hybrid DFT (HSE06) run on MnFe5Co6 (C2/m) finished: density of states within about 0.4 eV of the Fermi level = 0.122 states/eV per atom, spin polarisation near the Fermi level = 85.34 %, largest spin moment on one atom = 3.604 μB
DFT (r2SCAN) run on Nb4InC2Se (P-6m2), (11-20) surface, 6.5 Å film finished: work function = 3.9 eV
DFT (r2SCAN) run on ordered Mg0.25Zn0.75O (P21/m), substitutional F on the O site (next to 3 Mg and 3 Zn), 1 out of 16 finished: lattice constant a = 5.256 Å, lattice constant b = 3.034 Å, lattice constant c = 10.05 Å, mean distance from the doped site to its 6 nearest neighbours = 2.250 Å, change in volume per atom = 2.601 %
optPBE-vdW run on Ti2MoFe (P4/mmm), (110) surface, 4.3 Å film finished: density of states within about 0.2 eV of the Fermi level = 1.156 states/eV per atom
DFT (LDA) run on Sr5Al6 (P-6m2), neutral Sr vacancy (16-fold site), 33-atom cell finished: density of states within about 0.4 eV of the Fermi level = 0.663 states/eV per atom
hybrid DFT (HSE06) run on Y2Ni2Ga(010) surface (Immm), 10.6 Å thick finished: calculated band gap = 0.0 eV
DFT (r2SCAN) run on Sr2Cu7AgAs4 (C2/m), near configuration finished: density of states within about 0.4 eV of the Fermi level = 0.223 states/eV per atom, interaction energy of the pair (negative for attraction) = 0.019 eV
DFT (r2SCAN) run on ordered Zr0.5Ti0.5Ge2 (F222) finished: volume = 17 Å³/atom
optB88-vdW run on BaAuZn2Ga (I4mm), substitutional Hf on the Ba site, 1 out of 5 finished: density of states within about 0.4 eV of the Fermi level = 0.462 states/eV per atom
hybrid DFT (HSE06) run on Al2Se3 (dialuminum triselenide) (Imm2), (110) slab, 10.9 Å thick finished: calculated band gap = 3.1 eV [measured: bulk Al2Se3 (α): band gap = 3.1 eV]
HSEsol run on AcCN2F (P21/m) finished: calculated widest gap near the Fermi level = 4.619 eV, calculated gap between filled and empty levels = 4.619 eV
hybrid DFT (HSE06) run on InAsS3Se (P1) finished: volume = 28 Å³/atom
hybrid DFT (HSE06) run on AgCu5Zn4(101) surface (P4/mmm), 8.6 Å thick (remark: doubtful: the k-mesh, or the interpolation on it, may be too coarse) finished: density of states within about 0.2 eV of the Fermi level = 0.219 states/eV per atom
HSEsol run on La4Ni3Sb8 (P-4m2), neutral missing La atom (13-fold site), supercell of 30 atoms finished: density of states within about 0.4 eV of the Fermi level = 0.404 states/eV per atom
SevenNet-l3i5 (machine-learned potential) run on Fe13Si2 (C2/m) finished: shear modulus (Hill average) = 58.64 GPa, Young's modulus (Hill average) = 157.7 GPa, Poisson's ratio (Hill average) = 0.344, longitudinal speed of sound in a polycrystal = 5.668 km/s, transverse speed of sound in a polycrystal = 2.762 km/s, elastic Debye temperature = 412.1 K
vdW-DF-cx run on RuCu2O5 (C2/m) finished: density of states within about 0.4 eV of the Fermi level = 0.554 states/eV per atom
DFT (PBEsol) run on Au7Al3 (P63mc), neutral Au vacancy (7-fold site), 40-atom cell, Al-rich finished: formation energy = 0.4 eV
PET-OMAD-S (machine-learned potential) run on SnGeCSi5 (P222) finished: bulk modulus = 93 GPa
HSE06+D3(BJ) run on Hf3Ti2S4Se6 (Cm) (remark: doubtful: it includes the strain energy of another functional's geometry) finished: formation energy = -1.5 eV/atom
DFT (PBEsol) run on Pt3S2Se2Te2(010) surface (C2/m), 7.7 Å thick finished: density of states within about 0.2 eV of the Fermi level = 0.404 states/eV per atom
DFT (PBEsol) run on delafossite PdCoO2 (R-3m), (11-20) surface, 7.0 Å film finished: magnetic moment = 0.2 μB/atom
DFT (PBEsol) run on Pd5CuAl6 (P2/m), neutral O at an interstitial site, supercell of 24 atoms finished: density of states within about 0.4 eV of the Fermi level = 0.261 states/eV per atom
DFT (PBEsol) run on KAgCdS2 (P2/c), neutral Ag-on-Cd antisite, 30-atom cell, from the pure elements finished: formation energy = 1.5 eV
SCAN+rVV10 run on ordered Si0.5Sn0.5 (P3m1) finished: calculated widest gap near the Fermi level = 0.436 eV, calculated gap between filled and empty levels = 0.436 eV
PET-MAD-S 1.6 (machine-learned potential) run on Sc3TiIr4 (P4/mmm) finished: formation energy = -1.1 eV/atom
r2SCAN+D3(BJ) run on TeSe2 (C2) finished: volume = 29 Å³/atom
hybrid DFT (HSE06) run on VMo2(010) surface (Cmcm), 13.0 Å thick (remark: doubtful: it includes the strain energy of another functional's geometry) finished: surface energy = 3.3 J/m2
rev-vdW-DF2 run on L12 TiRh3, substitutional Sb on the Rh site, 1 out of 24 finished: density of states within about 0.4 eV of the Fermi level = 0.774 states/eV per atom
HSE12 run on TaMoReSe6 (Cm) finished: calculated band gap = 1.3 eV
DFT (r2SCAN) run on Ag2Cu3 (P42/m), substitutional Cd on the Cu site (next to 6 Ag and 6 Cu), 1 out of 18 finished: substitution energy = -0.1 eV
r2SCAN+D3(BJ)-ATM run on Cs4RhO4(010) surface (C2/m), 9.9 Å thick finished: electron affinity = 2.9 eV
vdW-DF2 run on CdHg2Se2Te(100) surface (Cmc21), 19.8 Å thick finished: ionization potential = 5.5 eV